Computed values

tetragonal LaNiGa3 [I-4m2, tetragonal] was studied in HSE06 (remark: doubtful: it includes the strain energy of another functional's geometry), where its energy of formation equals -0.62 eV per atom.
Within HSE06, monoclinic ThZrTiO6 (010) [Cm, monoclinic] (3.9 Å thin film) is found to have a calculated band gap of 5.45 eV.
cubic TiMnRuSn [F-43m, cubic] was studied in PBEsol, where its elastic Debye temperature equals 440.0 K.
Within HISS, a sheet of Zr2NbTe6 [C2/m] (2 layers) is found to have a calculated band gap of 0.00 eV.
Within HSE06, a neutral nitrogen vacancy (site 1 of 4) in monoclinic Y6ScGaN8 [P2/m, monoclinic] (32-atom supercell) is found to have a calculated widest gap near the Fermi level of 1.104 eV and a calculated gap between filled and empty levels of 0.000 eV.
Within PBEsol, cobalt replacing iron in tetragonal FePd5Sb [P4/mmm, tetragonal] (substitution level 1/4) is found to have a lattice constant a of 3.907 Å, a lattice constant c of 7.328 Å, a mean distance from the doped site to its 12 nearest neighbours of 2.718 Å and a change in volume per atom of -0.230 %.
tetragonal MgLa2CoC [P4/mmm, tetragonal] was studied in HSE06, where its density of states within about 0.4 eV of the Fermi level equals 0.510 states/eV per atom.
Within r2SCAN, a neutral iridium vacancy (site 2 of 2) in orthorhombic WTiIr2O8 [Cmm2, orthorhombic] (24-atom supercell) is found to have a density of states within about 0.4 eV of the Fermi level of 0.382 states/eV per atom.